First-principles data

Q: What does DFT-PBEsol give for substitutional Cr on the B site (Cr(B)) in cubic boron arsenide (F-43m, cubic) (charge +1, 2 unpaired electrons) (remark: from a small supercell, whose images affect the defect strongly)?
A: The distance from Cr to As (the 4 nearest As) is 2.28 Å and the stretching force constant between Cr and As (the 4 nearest As) is 12.6 eV/Å².